formula & case & theory & final-state Zr–N bond length (new bond) [Å] \\
\hline
β-Si3N4(0001) with 6.0 NH2 and 6.0 NH per nm² & reaction N-Zr(NEtMe)3* + NH3 + NH3 → N-Zr(NH2)(NEtMe)2* + HNEtMe + NH3 (co-reactant's ligand exchange; following N-H* + Zr(NEtMe)4 → N-Zr(NEtMe)3* + HNEtMe; the grafted Zr is bonded to one NH and one NH2 of the surface), 1.50 nm² cell & r²SCAN+rVV10 & 2.06 \\